First-principles data

gaseous TiMe2 (name: dimethyltitanium) was studied in r²SCAN-D4//ωB97X-D3(BJ) (remark: not checked against measurements), where its vertical ionization energy equals 6.86 eV, its adiabatic ionization energy equals 6.70 eV, its vertical electron affinity equals 0.41 eV, its adiabatic electron affinity equals 0.45 eV and its anion vertical detachment energy equals 0.46 eV.